First-principles data

Q: What does harmonic transition-state theory on optB88-vdW//rev-vdW-DF2 give for the surface reaction Al(C2H5)3Br* → Al(C2H5)3* + Br* on the Al-terminated γ-TiAl(110) surface (remark: the same calculation in rev-vdW-DF2 missed its lab check on barriers)?
A: The lg(k_fwd/s⁻¹) at 200 °C is 8.5, the lg(k_fwd/s⁻¹) at 300 °C is 9.3, the lg(k_fwd/s⁻¹) at 400 °C is 9.9 and the log10 of the reverse reaction rate per site in s⁻¹ at unit coverages and 300 °C is 10.4.

Q: What does harmonic transition-state theory on optB88-vdW//rev-vdW-DF2 give for the reaction Ru(cymene)(tmm)* → Ru(cymene)* + tmm* on Ru(0001) precovered with 10.1 H per nm² (1.59 nm² cell, cymene: p-cymene, tmm: trimethylenemethane) (remark: the same calculation in rev-vdW-DF2 missed its lab check on clean surfaces' barriers; the search may have missed a lower arrangement of the layer; the path may rise further; any barrier to entering the layer is left out; only an estimate, as no saddle converged; may be too fast, as any rise to the separated fragments isn't counted)?
A: The log10 of the unblocked reaction probability per gas-surface encounter at 300 °C (no blocking by the layer) is 0.0.

Q: What does r2SCAN meta-GGA give for a vacancy–F defect pair (Vac(Si)–F(O)) in low quartz (SiO2) (charge +1, C1 symmetry, atom: the defect's O, with 1 O and 1 Si as neighbours) (remark: further local modes may be missing)?
A: The highest single-atom vibrational wavenumber with all other atoms frozen is 752 cm⁻¹, the ν̃_E (intermediate-stiffness axis, all other atoms fixed) is 580 cm⁻¹ and the single-atom vibrational frequency in the softest direction with all other atoms frozen is 350 cm⁻¹.

Task: estimate the r2SCAN meta-GGA result for Co substituting for Si at the coincidence interface of B20 CoSi(001) with Ta-terminated WC-type TaN(0001) (antisite defect on an Si site 1.2 Å off the interface plane, 1 antisite per 1.54 nm², 8:21 surface-cell ratio, 0° in-plane rotation, TaN under -0.5% and -1.5% strain) (remark: not checked against measurements; an idealized interface, with no sites tried inside the TaN; the host has moments that may be an artifact; the interface was relaxed in a higher electronic state).
Answer: ΔE_seg from a substitutional site in bulk CoSi (negative = attractive) -1.13 eV